DFT results

| Compound | Space group | Theory | Volume [Å³/atom] |
|---|---|---|---|
| Zr₅TaSi₄ | P4/m, tetragonal | HISS | 18 |
| ZrSnPt₆ | Fm3̄m, cubic | LDA | 16 |